{"compound": "the gas-phase dissociative electron attachment e⁻ + CF3C≡CH → CF2CCH + F⁻", "system": "parent molecule: 3,3,3-trifluoropropyne", "method": "PBE0-D3(BJ)//ωB97X-D3(BJ)", "remark": "not checked against measurements", "thermodynamic energy threshold E_thr at 0 K [eV]": 1.49}
{"compound": "process ReF3(g) + e⁻ → ReF2(g) + F⁺(g) + 2e⁻", "method": "B2GP-PLYP-D3(BJ)//ωB97X-D3(BJ)", "remark": "not checked against measurements", "thermodynamic energy threshold E_thr at 0 K [eV]": 22.07}